Simulation summary

According to r2SCAN meta-GGA, FeLaBa₈ (#164) has a maximum local moment m_max of 2.94 μB and a spin polarization ratio at the Fermi energy (absolute value) of 39 %.
According to r2SCAN meta-GGA, GaAu₃Mn₅ (#5) has a maximum local moment m_max of 4.02 μB, a spontaneous magnetization of 0.00 T, a spin polarization ratio at the Fermi energy (absolute value) of 0.0 % and an energy of the lowest non-ferromagnetic order relative to the ferromagnetic state of -307.1 meV per magnetic atom.
At the r2SCAN meta-GGA level, Al₄Ni₂Co (#123) shows a maximum local moment m_max of 0.61 μB, a spontaneous magnetization of 0.00 T, a spin polarization ratio at the Fermi energy (absolute value) of 0.0 % and an energy of the lowest non-ferromagnetic order relative to the ferromagnetic state of -11 meV per magnetic atom.
According to r2SCAN meta-GGA, Al₁₁Mn₄ (#2) has a maximum local moment m_max of 2.62 μB, a spontaneous magnetization of 0.12 T and a spin polarization ratio at the Fermi energy (absolute value) of 10 %.
At the DFT (PBE) level, TiMn₃O₆ (#146) shows a maximum local moment m_max of 3.79 μB, a spontaneous magnetization of 0.00 T and an energy of the lowest non-ferromagnetic order relative to the ferromagnetic state of -122 meV per magnetic atom.
According to r2SCAN meta-GGA, CoScAs (#62) has a maximum local moment m_max of 1.15 μB, a spontaneous magnetization of 0.24 T, a spin polarization ratio at the Fermi energy (absolute value) of 30 % and an energy of the lowest non-ferromagnetic order relative to the ferromagnetic state of 39 meV per magnetic atom.
According to r²SCAN+U, V₂ScMgO₆ (#1) has a maximum local moment m_max of 1.43 μB and an energy of the lowest non-ferromagnetic order relative to the ferromagnetic state of 6 meV per magnetic atom.
According to DFT (PBE), CeCo2B2N (I4/mmm) has a maximum local moment m_max of 0.30 μB, a spontaneous magnetization of 0.07 T, a spin polarization ratio at the Fermi energy (absolute value) of 50 % and an energy of the lowest non-ferromagnetic order relative to the ferromagnetic state of 2 meV per magnetic atom.